Simulation summary

crystal & space group & case & theory & formation energy [eV] \\
\hline
Na$_2$Ga$_2$SSe$_3$ & C2 & neutral sodium vacancy, 48-atom cell, from the pure elements & PBEsol & 2.97 \\